DFT results

| crystal | space group | case | method | result | experiment |
|---|---|---|---|---|---|
| monoclinic C10H10O2S2 | C2/c, monoclinic | biaxially strained by -1.5% in the (010) plane | rVV10 | calculated Eg^dir 3.425 eV | - |
| orthorhombic ordered Cs1.5Rb0.5PdH2 | Amm2, orthorhombic | - | HSE12 | calculated Eg^dir 2.166 eV | - |
| monoclinic ordered Ba0.5Ca1.5ZnNAs | Pm, monoclinic | - | TASK | calculated Eg^dir 2.067 eV | - |
| MgHgCdS3 | P3m1 | - | LDA (VWN) | calculated Eg^dir 0.591 eV | - |
| rhombohedral ZnSiO3 | R3c, rhombohedral | - | PBEsol+U | calculated Eg^dir 3.918 eV | - |
| monoclinic GaIn5Se6 | Cm, monoclinic | - | HSE06+D3 | calculated Eg^dir 1.272 eV | - |
| MgSiO3 post-perovskite | - | +2.4% strain applied along the [100] axis | HSE06 hybrid DFT | calculated Eg^dir 6.733 eV; strain energy Es 8.285 meV atom⁻¹; uniaxial stress (tension positive) 13.73 GPa | unstrained MgSiO3 (enstatite, Pbca): band gap 8.8 eV (300 K, normal-incidence specular reflectance) |
| hexagonal WLiRbO4 | P63, hexagonal | lattice parameters set to RbLiCrO4 values | TM | calculated Eg^dir 4.729 eV | - |
| Sn2Si5C | I-4 | +2.4% biaxial strain in the (001) plane | LMBJ | calculated Eg^dir 0.591 eV | - |
| rhombohedral Al5GaInP7 | R3m, rhombohedral | biaxially strained by +1% in the (0001) plane | HSE06 hybrid DFT | calculated Eg^dir 2.249 eV; reciprocal of the direction-averaged inverse hole effective mass 0.396 m_0; strain energy Es 2.485 meV atom⁻¹; mean in-plane stress (negative in compression) 1.853 GPa | - |
| CdSe | P63/mmc | - | OFR2 | calculated Eg^dir 0.298 eV | CdSe (α, P63mc): band gap 1.74 eV (298 K) |
| TiPd2O6 | P-31m | on the lattice of ZrPd2O6 | HSE06 hybrid DFT | calculated Eg^dir 2.192 eV; polycrystalline shear modulus in the Voigt-Reuss-Hill approximation 97.42 GPa; modulus of elasticity (Hill average) 242.7 GPa; elastic modulus C11 325.4 GPa; elastic modulus C12 96.22 GPa; elastic modulus C13 100.6 GPa | - |
| Zr3TiSe8 | Cmmm | - | HSE06 hybrid DFT | calculated Eg^dir 0.534 eV | - |
| trigonal Al4Ga2P5As | P3m1, trigonal | biaxially strained by -3% in the (0001) plane | HSE06 hybrid DFT | calculated Eg^dir 2.924 eV; optical transition energy (median) 5.810 eV; strain energy Es 25.00 meV atom⁻¹; mean in-plane stress (negative in compression) -6.442 GPa | - |
| monoclinic InSc4YN6 | P2/m, monoclinic | - | mBJ | calculated Eg^dir 1.498 eV | - |
| SnPbCd2Br4I4 | P-1 | +2.25% biaxial strain in the (100) plane | r²SCAN+rVV10+SOC | calculated Eg^dir 2.406 eV | - |